{"formula": "the reaction Al(CH3CH(CH2)CH3)2(Me-amd)* → Al(CH3CH(CH2)CH3)(Me-amd)* + CH3CH(CH2)CH3* on Al-terminated Ni2Al3(10-11)", "case": "Me-amd: N,N'-dimethylacetamidinate", "xc": "harmonic transition-state theory on rev-vdW-DF2", "remark": "this method missed its lab check on barriers; the barrier may be too low, as DFT didn't follow the whole path", "log10 of the forward rate constant in s⁻¹ at 200 °C": 8.3, "log10 of the forward rate constant in s⁻¹ at 300 °C": 9.0, "log10 of the forward rate constant in s⁻¹ at 400 °C": 9.6, "log10 kb (s⁻¹ per site, unit coverages) at 300 °C": -0.8, "common logarithm of the reaction probability per molecule striking the surface from the gas at 300 °C": 0.0}
{"formula": "cleavage of HI* to H* + I* on Mo(110) with a preadsorbed F adlayer of areal density 10.7 nm⁻²", "case": "1.12 nm² cell", "xc": "harmonic transition-state theory on RPBE//rev-vdW-DF2", "remark": "an adsorbed state may be short-lived; the layer has a lower arrangement that the search missed; the layer rearranges into a higher form than its reference, and a lower one may exist; the saddle is mainly another motion than the bond's breaking; the reactant is unbound in this method, so this means little", "log10 of the forward rate constant in s⁻¹ at 200 °C": 13.0, "log10 of the forward rate constant in s⁻¹ at 300 °C": 13.1, "log10 of the forward rate constant in s⁻¹ at 400 °C": 13.1}